SnAu (space group #11) by LAK (remark: doubtful: it includes the strain energy of another functional's geometry) → ΔE (vs. P63/mmc phase) 20.39 meV/atom
Ru<sub>3</sub>W (space group #221) by WC (remark: doubtful: it includes the strain energy of another functional's geometry) → ΔE (vs. P63/mmc phase) 40.55 meV/atom
Al<sub>3</sub>La (space group #221) by optB86b-vdW → ΔE (vs. P63/mmc phase) 143.4 meV/atom